With PBEsol, we obtain for a Ge substitutional on Sb (site 1 of 3) in AlGa4Sb5 (I-4m2) (substituted fraction x = 1/15) a ΔE_sub of 0.59 eV.
Calculations on AlIn2NAs2 (P3m1) with PBEsol yield a C33 of 145.0 GPa, a C44 of 26.99 GPa, a ν (Hill average) of 0.324, an empirical Vickers hardness estimate of 4.473 GPa, a longitudinal wave speed cL in a polycrystal of 4.623 km/s and an aggregate shear-wave velocity VS of 2.358 km/s.
Calculations on a neutral Cu-on-Y antisite in CuY2Se (R-3m) (28-atom simulation cell, with respect to the elemental phases) with MS1 (remark: doubtful: it includes the strain energy of another functional's geometry) yield a formation energy of 2.28 eV.
Calculations on TiEuO3Cl (100) (C2/m) (slab thickness = 9.3 Å) with PBEsol yield a N(E) within ~0.2 eV of EF of 1.026 states/eV per atom, a spin polarisation of the electronic states near the Fermi level of 100 % and a highest spin magnetic moment among all atomic sites of 6.035 μ_B.
Calculations on a neutral Y vacancy in Y2Pt4Al3Ge (P-4m2) (30-atom cell) with PBEsol yield a N(E) within ~0.4 eV of EF of 0.468 states/eV per atom.
With r2SCAN, we obtain for a Pb substitutional on Cu in NbCuK2S4 (Fddd) (substituted fraction x = 1/4) an average distance from the dopant site to its 4 nearest neighbors of 2.994 angstrom and a ΔV/V (per-atom volumes) of 4.095 %.
With r2SCAN, we obtain for Nb4CoAg2 (Cmmm) a N(E) within ~0.4 eV of EF of 0.972 states/eV per atom and a ΔE_mix vs. P6/mmm Nb4Co3 and P6/mmm Nb4Ag3 of 75.46 meV per atom.
Calculations on an Al substitutional on Ge (site 3 of 7) in Sn3Ge7Si2 (Cm) (substituted fraction x = 1/21) with r2SCAN yield a cell parameter a of 13.79 angstrom, a length of lattice vector b of 4.118 angstrom, a unit-cell parameter c of 11.79 angstrom, an average distance from the dopant site to its 4 nearest neighbors of 2.507 angstrom and a ΔV/V (per-atom volumes) of 0.154 %.
Calculations on NaVF4 (P21/c) with HSE06 yield a computed HOMO-LUMO energy gap ΔEHL of 3.196 eV and a highest spin magnetic moment among all atomic sites of 1.619 μ_B.
Calculations on a Cd substitutional on Zn (11-fold site) in Zn4AuIr2 (Cmmm) (substituted fraction x = 1/16) with PBEsol yield a N(E) within ~0.4 eV of EF of 0.313 states/eV per atom.
With rVV10, we obtain for a sheet of Hf2ZrSnS8 (C2/m) (2 layers) a harmonic mean of the directional hole effective masses of 0.372 m_e.
With PBEsol, we obtain for Sn2NiPd (P-3m1) a N(E) within ~0.2 eV of EF of 0.494 states/eV per atom, a mean carrier speed at the Fermi energy of 7.409 10⁵ m/s, a polycrystalline shear modulus in the Voigt-Reuss-Hill approximation of 43.55 GPa, an isotropic Young's modulus in the Voigt–Reuss–Hill (VRH) scheme of 117.1 GPa, a C11 of 160.9 GPa and a C12 of 111.5 GPa.
Calculations on a C substitutional on N (next to 2 Al, 1 Ga and 1 In) in Al3GaInN5 (Cm) (substituted fraction x = 1/15) with r2SCAN yield a ΔE_sub of 4.01 eV.
With HSE06, we obtain for ZrHfGe2 (010) (Pmc2_1) (slab thickness = 10.7 Å) a computed electronic band gap of 0.00 eV.
With PBEsol, we obtain for MoFeGa (P-62m) a N(E) within ~0.4 eV of EF of 0.565 states/eV per atom.
Calculations on a Ba substitutional on Y in perovskite VYO3 (Pnma) (with 12.5% barium) with PBEsol yield a N(E) within ~0.4 eV of EF of 0.470 states/eV per atom, a spin polarisation of the electronic states near the Fermi level of 95.34 %, a total spin magnetic moment of the cell of 15 μ_B and a highest spin magnetic moment among all atomic sites of 1.453 μ_B.